## ZrRh2Sn [Fm-3m], on the lattice of ZrCo2Sn
DFT-PBEsol results
computed band gap: 0.00 eV